Computed values

crystal & space group & system & method & remark & result \\
\hline
IrRu$_{3}$O$_{8}$ & Cmmm, No. 65 & - & MACE-MPA-0 (machine-learned potential) & - & bulk modulus 241 GPa \\
Ba2SrZr2SnO9 & P3m1 & +1% biaxial strain in the (0001) plane & MACE-MPA-0 (machine-learned potential) & - & energy relative to the unstrained cell 2.494 meV/atom; mean in-plane stress, positive in tension 2.654 GPa \\
MnNi$_{3}$F$_{8}$ & P2/m, No. 10 & (001)-plane biaxial strain: -2.4%, cell clamped out of plane & LDA+U & - & largest spin moment on one atom 4.598 μB \\
Sn2LaTaO6 & C2/m & - & DFT-PBEsol & - & volume 15.3 Å³/atom \\
SiSn & Fm$\bar{3}$m, No. 225 & - & DFT-PBEsol & - & density 5.612 g/cm³; mean distance to the nearest neighbour 2.790 Å; lattice constant a 5.580 Å; shortest distance from Sn to another atom 2.790 Å \\
Ca2TiMoO6 & I4/m & - & rSCAN & doubtful: it includes the strain energy of another functional's geometry & formation energy -3.04 eV/atom \\
WSiC$_{2}$ & P6$_{3}$mc, No. 186 & - & DFT-PBEsol & - & formation energy 0.33 eV/atom \\
WHf$_{2}$SiO$_{8}$ & P3m1, No. 156 & - & rev-vdW-DF2 & - & volume 25.7 Å³/atom \\